First-principles data

r²SCAN gives a nitrogen atom occupying an oxygen lattice site (2-fold site) in Ga2Ca3O6 [I4/mmm] (8.33% N doping) a cell length a of 3.776 angstrom, a c-axis length of 19.05 angstrom, a mean shortest interatomic distance from the doping site of 1.904 angstrom and a ΔV_atom/V_atom of 1.021 %.
GGA-PBEsol predicts that a neutral magnesium-on-calcium antisite defect (17-fold site) in In8Mg3Ca3 [C2/m] (28 atoms per supercell) has a DOS within ~0.4 eV of E_F of 0.383 states/eV per atom.
r²SCAN+D3(BJ) predicts that Bi2Sb3GaTe9 [Cm] (remark: doubtful: the gap is so narrow that the bands may be crossed or inverted) has a calculated lowest direct bandgap of 0.446 eV.
GGA-PBEsol predicts that a neutral copper interstitial in bismuth(III) selenide [P-1] (30-atom cell, Bi-rich growth conditions) has an E_form of 0.68 eV.
GGA-PBEsol predicts that a neutral missing sulfur atom (site 1 of 5) in Zn6HgS5Se2 [R3m] (42 atoms per supercell) has a calculated widest DOS gap near the Fermi level E_F of 0.304 eV and a calculated energy separation between the highest filled and lowest empty states of 0.304 eV.
r²SCAN+rVV10 gives a freestanding sheet of V3NbTe8 [R-3m] (1 layer thick) a cleavage energy E_cl of 0.35 J/m².
HSEsol predicts that BiPd8Pt2 (100) [C2/m] (20.7 Å slab) (remark: doubtful: it includes the strain energy of another functional's geometry) has a specific surface energy of 2.13 J/m².
HSEsol gives a (100)-oriented film of Tl2HSBr (thickness: approx. 12 Å, indexing: ordered cell) a calculated lowest direct bandgap of 2.731 eV.
r²SCAN predicts that BaAu2SnSe4 [I222] has an atomic volume of 29.8 Å^3/atom.
GGA-PBEsol gives RhTi2Si2 (100) [P4/mbm] (9.1 Å slab) a specific surface energy of 2.47 J/m².
r²SCAN+SOC gives the (100) surface of BaCuSe2 [P4/nmm] (9.1 Å film) (remark: doubtful) a DOS within ~0.2 eV of E_F of 0.456 states/eV per atom.
B1WC predicts that a tin atom occupying a silicon lattice site in ordered CdSiP1.5As0.5 [C2] (8.33% Sn doping) (remark: doubtful: differences from other cells or methods may come from unequal k-meshes, smearings or other settings) has a calculated widest DOS gap near the Fermi level E_F of 2.073 eV and a calculated energy separation between the highest filled and lowest empty states of 2.073 eV.